{"formula": "Se-for-W substitution in a freestanding 2H-phase WSe2 monolayer", "xc": "rev-vdW-DF2", "remark": "not checked against measurements", "formation energy when neutral (from solid Se and bcc W) [eV]": 4.68, "formation energy when neutral (W-rich) [eV]": 5.42, "formation energy when neutral (Se-rich) [eV]": 3.20}
{"formula": "S on Se's site in free-standing monolayer 2H-MoSe2", "xc": "HSE06", "remark": "a lower bound, as the guest's own compounds aren't counted; not checked against measurements", "formation energy when neutral (Mo-rich, with S from α-S) [eV]": -1.46, "formation energy when neutral (Se-rich, with S from α-S) [eV]": -0.30}
{"formula": "I-for-Te substitution in a freestanding 2H-phase MoTe2 monolayer", "xc": "r²SCAN+rVV10", "remark": "a lower bound, as the guest's own compounds aren't counted; not checked against measurements", "formation energy when neutral (Mo-rich, with I from solid I) [eV]": 0.84, "formation energy when neutral (Te-rich, with I from solid I) [eV]": 1.17}
{"formula": "Al_ad on free-standing monolayer PdSe2 (pentagonal)", "xc": "rev-vdW-DF2", "remark": "depends on the cell's size; not checked against measurements", "formation energy when neutral (from fcc Al) [eV]": -0.06}
{"formula": "Ta on W's site in free-standing monolayer 2H-WS2", "xc": "HSE06", "remark": "not checked against measurements", "formation energy when neutral (from bcc Ta and bcc W) [eV]": -0.50}
{"formula": "Mn_Zr defect in a free-standing 1T-ZrSe2 monolayer", "xc": "r²SCAN+rVV10", "remark": "a lower bound, as the guest's own compounds aren't counted; not checked against measurements", "formation energy when neutral (Zr-rich, with Mn from α-Mn) [eV]": 3.11, "formation energy when neutral (Se-rich, with Mn from α-Mn) [eV]": -1.38}
{"formula": "C_Se defect in a free-standing 1T-SnSe2 monolayer", "xc": "rev-vdW-DF2", "remark": "depends on the cell's size; the same atoms are lower as another defect; not checked against measurements", "formation energy when neutral (from graphite and solid Se) [eV]": 3.88}
{"formula": "an adatom of Cl on free-standing monolayer 2H-MoS2", "xc": "HSE06", "remark": "not checked against measurements", "formation energy when neutral (from Cl2 gas) [eV]": 0.77}